compound  symmetry  theory  formation energy [eV per atom]
ThAs  Pm-3m  PBE  -1.1
rhombohedral zirconium nitride fluoride (ZrNF)  R-3m  r2SCAN+D4  -2.9